DFT results

[r²SCAN+SOC] TaSe₄ (C2/c), neutral Se on the Ta site, 30-atom cell: density of states within about 0.4 eV of the Fermi level = 0.256 states/eV per atom
[LDA] Ca₄Sn₂N (I4₁/amd), O at the N position, 1 in 4: density of states within about 0.4 eV of the Fermi level = 0.476 states/eV per atom
[SOGGA] Mg4Pt5Cu (P4/mmm), neutral Cu-on-Mg antisite (site 1 of 2), 40-atom cell: density of states within about 0.4 eV of the Fermi level = 0.301 states/eV per atom
[HSE06] Zr₂TaSe₆, neutral Ta vacancy in a sheet, 36-atom cell: density of states within about 0.4 eV of the Fermi level = 0.186 states/eV per atom
[PBEsol] Rh₅Co₇ (P3m1), Ag at the Rh position (site 4 of 5), 20% Ag: density of states within about 0.4 eV of the Fermi level = 1.171 states/eV per atom, spin polarisation near the Fermi level = -17.63 %, net spin moment of the cell = 13.41 μB, largest spin moment on one atom = 1.897 μB
[r²SCAN] MoCoPt₁₄ (P4/mmm): density of states within about 0.4 eV of the Fermi level = 1.043 states/eV per atom, spin polarisation near the Fermi level = -2.36 %, largest spin moment on one atom = 2.345 μB
[HISS] RhPtGa₄ (P4/mmm), neutral Pt on the Rh site, 48-atom cell (remark: doubtful): density of states within about 0.4 eV of the Fermi level = 0.379 states/eV per atom
[r²SCAN] Cu3Au-type CrPt₃, Ni at the Pt position, 1 in 24: density of states within about 0.4 eV of the Fermi level = 1.073 states/eV per atom, spin polarisation near the Fermi level = 45.16 %, net spin moment of the cell = 25.36 μB, largest spin moment on one atom = 3.190 μB
[r²SCAN+rVV10] Pt₅In (P6̄2m): density of states within about 0.4 eV of the Fermi level = 0.965 states/eV per atom
[MS-B86bl] Hf₂Ta₃NbC₆ (P1̄), neutral Ta on the Hf site, 24-atom cell: density of states within about 0.4 eV of the Fermi level = 0.293 states/eV per atom
[PBEsol] Sr₂Pd₄GeBi₃ (P4̄m2), neutral Pd vacancy (site 2 of 3), 30-atom cell: density of states within about 0.4 eV of the Fermi level = 0.529 states/eV per atom
[HISS] Fe₂Pt₃Al (Cmmm): density of states within about 0.4 eV of the Fermi level = 0.226 states/eV per atom, spin polarisation near the Fermi level = -21.16 %, largest spin moment on one atom = 3.448 μB